Simulation summary

Q: What does r²SCAN ΔSCF on r²SCAN+rVV10 geometries give for a surface Hf atom (bonded to 6 O and H; 1.9 Å below the adsorbate-free surface's top heavy atom) beside intact adsorbed B2H6 on hydroxylated monoclinic HfO2(-111), with 2.3 terminal OH and 2.3 bridging OH per nm² (coverage 0.76 per nm²) (remark: its lab check passed, but had no case like this; its calibration, in a metal, may not carry over; at best metastable, as a reacted form is lower; less sure for a transition metal in a compound)?
A: The EB(Hf 4f7/2) (adsorbate-free surface E_vac = 0, calibrated to one experimental line) is 21.51 eV.